Calculated properties

Q: What does r2SCAN give for BaCu$_2$P$_2$ (I4/mmm, No. 139)?
A: The ε′(633 nm) is 11 and the ε$_2$ at 633 nm is 14.

Q: What does r2SCAN give for Pd$_2$CuAg$_2$ (C2/c, No. 15)?
A: The ε′(633 nm) is -5.9 and the ε$_2$ at 633 nm is 17.

Task: estimate the r2SCAN result for YAuSn (P6$_3$mc, No. 186).
Answer: ε′(633 nm) 20 and ε$_2$ at 633 nm 30

Task: estimate the r2SCAN result for BaPtIn$_3$ (P4/nmm, No. 129).
Answer: ε′(633 nm) -6.3 and ε$_2$ at 633 nm 19

Task: estimate the r2SCAN result for Fe$_5$Ni$_3$ (Fmmm, No. 69).
Answer: ε′(633 nm) -5.1 and ε$_2$ at 633 nm 22

Q: What does r2SCAN give for Pd$_6$Cu$_5$Ge (Immm, No. 71)?
A: The ε′(633 nm) is -9.6 and the ε$_2$ at 633 nm is 17.

Q: What does r2SCAN give for SmH2 (Fm-3m)?
A: The ε′(633 nm) is 5.3 and the ε$_2$ at 633 nm is 1.4.

Q: What does r2SCAN give for LaRuZn$_3$ (P2$_1$/m, No. 11)?
A: The ε′(633 nm) is 2.3 and the ε$_2$ at 633 nm is 22.

Task: estimate the r2SCAN result for LaIrAl$_2$ (Cmcm, No. 63).
Answer: ε′(633 nm) -1.9 and ε$_2$ at 633 nm 17

Task: estimate the r2SCAN result for Y$_3$Ni$_3$Zn (Cmcm, No. 63).
Answer: ε′(633 nm) -1.7 and ε$_2$ at 633 nm 18

Q: What does r2SCAN give for CaAgIn$_2$ (Cmcm, No. 63)?
A: The ε′(633 nm) is -1.4 and the ε$_2$ at 633 nm is 22.

Task: estimate the r2SCAN result for V2NiGa (Immm).
Answer: ε′(633 nm) 2.3 and ε$_2$ at 633 nm 20

Task: estimate the r2SCAN result for BaSrCuGe$_2$Si (Fmmm, No. 69).
Answer: ε′(633 nm) 8.5 and ε$_2$ at 633 nm 16

Q: What does r2SCAN give for LaZrAs$_2$ (R$\bar{3}$m, No. 166)?
A: The ε′(633 nm) is 9.0 and the ε$_2$ at 633 nm is 9.3.

Task: estimate the r²SCAN+rVV10 result for La$_2$Ru$_2$I (P6$_3$/mmc, No. 194).
Answer: ε′(633 nm) 6.8 and ε$_2$ at 633 nm 15

Q: What does r2SCAN give for tetragonal TbCo2Si2 (I4/mmm, #139)?
A: The ε′(633 nm) is -2.4 and the ε$_2$ at 633 nm is 14.

Q: What does r²SCAN+rVV10 give for SrSnSb$_2$ (I4/mcm, No. 140)?
A: The ε′(633 nm) is 17 and the ε$_2$ at 633 nm is 21.

Q: What does r2SCAN give for ZrAuGe (Pnma, No. 62)?
A: The ε′(633 nm) is 8.5 and the ε$_2$ at 633 nm is 22.

Task: estimate the r2SCAN result for CaLa$_3$In$_{12}$ (P4/mmm, No. 123).
Answer: ε′(633 nm) -22 and ε$_2$ at 633 nm 22

Task: estimate the r2SCAN result for RbMo6Se7 (R-3).
Answer: ε′(633 nm) 14 and ε$_2$ at 633 nm 8.2

Q: What does r²SCAN+rVV10 give for Ba$_2$YS$_3$ (C2/m, No. 12)?
A: The ε′(633 nm) is 1.6 and the ε$_2$ at 633 nm is 0.37.

Q: What does r2SCAN give for Ca$_2$Mg$_2$In$_2$N (I4$_1$/amd, No. 141)?
A: The ε′(633 nm) is 1.3 and the ε$_2$ at 633 nm is 29.

Q: What does r2SCAN give for Ni$_2$RhCu (P4/mmm, No. 123)?
A: The ε′(633 nm) is -19 and the ε$_2$ at 633 nm is 23.

Q: What does r²SCAN+rVV10 give for La$_6$YS$_8$ (Fm$\bar{3}$m, No. 225)?
A: The ε′(633 nm) is 0.43 and the ε$_2$ at 633 nm is 1.6.

Q: What does r2SCAN give for Mn$_5$SiC (Cmcm, No. 63)?
A: The ε′(633 nm) is 4.4 and the ε$_2$ at 633 nm is 22.

Task: estimate the r2SCAN result for YFe2B2C (I4/mmm).
Answer: ε′(633 nm) 1.5 and ε$_2$ at 633 nm 20

Q: What does r2SCAN give for CaNiZn (Imma, No. 74)?
A: The ε′(633 nm) is -5.5 and the ε$_2$ at 633 nm is 14.

Task: estimate the r2SCAN result for Sc$_2$Zn$_3$Al$_3$ (Pm, No. 6).
Answer: ε′(633 nm) -5.4 and ε$_2$ at 633 nm 24

Q: What does r2SCAN give for MgVNi$_2$ (P4/mmm, No. 123)?
A: The ε′(633 nm) is 7.4 and the ε$_2$ at 633 nm is 24.

Q: What does r2SCAN give for SrCa$_4$InAl$_5$ (P$\bar{6}$m2, No. 187)?
A: The ε′(633 nm) is -1.1 and the ε$_2$ at 633 nm is 18.

Q: What does r2SCAN give for Zr$_5$Ga (P4/mmm, No. 123)?
A: The ε′(633 nm) is -5.1 and the ε$_2$ at 633 nm is 20.

Q: What does r2SCAN give for Ba3Ca2Au4Zn2 (P-3m1)?
A: The ε′(633 nm) is -11 and the ε$_2$ at 633 nm is 11.